DFT results

Compound; Symmetry; System; Theory; Average lateral strain [%]
GaAlO3; R3c; -1% uniaxial strain along [1-100]; DFT (PBEsol); 0.280